{"compound": "copper aluminum selenide CuAl2Se4", "space_group": "I-42m", "system": "(1 0 1) slab, 9.5 Å film", "method": "SOGGA", "vacuum work function [eV]": 5.7}
{"compound": "(1 0 1) intermetallic Ta5Rh4Pd surface", "space_group": "P4/mmm", "system": "8.4 Å film", "method": "vdW-DF-C09", "remark": "doubtful: it includes the strain energy of another functional's geometry", "surface energy [J/m²]": 3.2}
{"compound": "(0 0 1) B19 WIr surface", "space_group": "Pmma", "system": "9.6 Å film", "method": "LDA (VWN)", "DOS within ~0.2 eV of E_F [states/eV per atom]": 0.860}
{"compound": "(0 1 0) Y6Bi3TeSe2 surface", "space_group": "C2/m", "system": "19.2 Å film", "method": "HSE06 hybrid DFT", "remark": "doubtful: it includes the strain energy of another functional's geometry", "surface energy [J/m²]": 0.9}
{"compound": "intermetallic Fe8Ni", "space_group": "I4/mmm", "method": "r2SCAN meta-GGA", "DOS within ~0.2 eV of E_F [states/eV per atom]": 0.475, "spin polarization near the Fermi level [%]": -47.15, "max. atomic spin moment m_s [μ_B]": 2.885}
{"compound": "calcium zinc oxide Ca5ZnO6", "space_group": "C2/m", "system": "Hg on the Zn site, 1 in 4", "method": "HSE06 hybrid DFT", "theoretical largest energy gap near the Fermi level [eV]": 4.148, "theoretical HOMO-LUMO gap [eV]": 4.148}
{"compound": "rubidium beryllium phosphide Rb4BeP2", "space_group": "R-3m", "system": "(11-20) slab, 8.6 Å film", "method": "r2SCAN meta-GGA", "CBM depth below vacuum [eV]": 1.9}
{"compound": "sodium gallium iodide Na4GaI5", "space_group": "C2/m", "system": "(1 0 0) slab, 13.1 Å film", "method": "HSE06 hybrid DFT", "ionization potential [eV]": 5.5}